Computed values

Crystal	Symmetry	Method	Result
RbMgScF6	Imma	r²SCAN shifted to the HSE06 gap	n∞ 1.40; optical permittivity ε_opt 1.97; index of refraction n for 589 nm light 1.41; long-wavelength Δn 0.017; double refraction for 589 nm light 0.018; Abbe's number 89
Rb3LiZn2F8	P-3m1	r²SCAN shifted to the HSE06 gap	n∞ 1.44; optical permittivity ε_opt 2.06; index of refraction n for 589 nm light 1.44; long-wavelength Δn 0.015; double refraction for 589 nm light 0.016; Abbe's number 93
Rb3Ac2ScS6	C2/m	r²SCAN+rVV10 shifted to the HSE06 gap	n∞ 2.12; optical permittivity ε_opt 4.50; index of refraction n for 589 nm light 2.22; long-wavelength Δn 0.094; double refraction for 589 nm light 0.120; Abbe's number 15
rhombohedral perovskite BiAlO3	-	r²SCAN shifted to the HSE06 gap	n∞ 2.29; optical permittivity ε_opt 5.23; index of refraction n for 589 nm light 2.36; long-wavelength Δn 0.046; double refraction for 589 nm light 0.060; Abbe's number 23
delafossite YbAgO2	-	r²SCAN shifted to the HSE06 gap	n∞ 2.00; optical permittivity ε_opt 4.00; index of refraction n for 589 nm light 2.05; long-wavelength Δn 0.054; double refraction for 589 nm light 0.064; Abbe's number 30
Ba2CeNbO6	I4/m	r²SCAN+U shifted to the HSE06 gap	n∞ 2.03; optical permittivity ε_opt 4.13; index of refraction n for 589 nm light 2.09; long-wavelength Δn 0.017; double refraction for 589 nm light 0.003; absorption threshold for vertical transitions at α = 1 μm⁻¹ 4.40 eV
Bi2ScS4Br	C2/m	r²SCAN shifted to the HSE06 gap with spin–orbit coupling	n∞ 3.04; optical permittivity ε_opt 9.25; index of refraction n for 589 nm light 3.61; long-wavelength Δn 0.246; double refraction for 589 nm light 0.390; absorption threshold for vertical transitions at α = 1 μm⁻¹ 2.14 eV
NpO2(IO3)	Pna21	r²SCAN shifted to the HSE06 gap	n∞ 1.90; optical permittivity ε_opt 3.61; index of refraction n for 589 nm light 1.94; long-wavelength Δn 0.134; double refraction for 589 nm light 0.143; Abbe's number 35
Cs2CuBr2Cl2	Cmce	r²SCAN+rVV10 shifted to the HSE06 gap	n∞ 1.83; optical permittivity ε_opt 3.35; index of refraction n for 589 nm light 1.95; long-wavelength Δn 0.074; double refraction for 589 nm light 0.066; absorption threshold for vertical transitions at α = 1 μm⁻¹ 2.74 eV
Bi3O4F	C2/c	r²SCAN shifted to the HSE06 gap	n∞ 2.17; optical permittivity ε_opt 4.73; index of refraction n for 589 nm light 2.26; long-wavelength Δn 0.075; double refraction for 589 nm light 0.087; Abbe's number 19
AuSbOS	P21	r²SCAN shifted to the HSE06 gap	n∞ 2.44; optical permittivity ε_opt 5.94; index of refraction n for 589 nm light 2.62; long-wavelength Δn 0.140; double refraction for 589 nm light 0.187; Abbe's number 8.8
CsLu2F7	Cmmm	r²SCAN shifted to the HSE06 gap	n∞ 1.49; optical permittivity ε_opt 2.23; index of refraction n for 589 nm light 1.50; long-wavelength Δn 0.005; double refraction for 589 nm light 0.005; Abbe's number 100